Calculated properties

Cd₄Hg₂SeTe₅ in #8, external pressure of 2 GPa by Stillinger-Weber (force field) → volume 31.4 Å³/atom
antiperovskite Ba3SnO in Pm-3m, +3% uniaxial strain along [001] by MACE-MPA-0 (machine-learned potential) → energy relative to the unstrained cell 5.144 meV/atom, uniaxial stress, positive in tension 1.575 GPa
MgNbPt2 in P4/mmm by SCAN+rVV10 → calculated band gap 0.00 eV
RuWO₄ in #65 by WC (remark: doubtful: it includes the strain energy of another functional's geometry) → formation energy -1.57 eV/atom
Hf₂CoIn in #123, antiferromagnetic order between adjacent (001) planes by HSE06 → calculated band gap 0.00 eV
In₄Ga₂P₅As in #156, ε_[11̄00] = +4.5%, uniaxial by PET-MAD-S 1.6 (machine-learned potential) → energy relative to the unstrained cell 13.15 meV/atom, uniaxial stress, positive in tension 3.944 GPa
LaFeIrGa₂ in #119 by MACE-MPA-0 (machine-learned potential) (remark: doubtful: it relaxed to a cell whose proportions differ from the given one's by over 8%) → formation energy -0.47 eV/atom
Au₄MnGa in #65 by r2SCAN → volume 16.7 Å³/atom
V₂Se₃ in #167 by SCAN → density of states within about 0.2 eV of the Fermi level 0.827 states/eV per atom
spinel Y₂CdS₄ in #227 by revTPSS → formation energy -1.73 eV/atom
Zr₆IrCo in #139 by r2SCAN → formation energy -0.35 eV/atom
SnNi3Au3In3 in P3m1 by TASK → density of states within about 0.2 eV of the Fermi level 0.424 states/eV per atom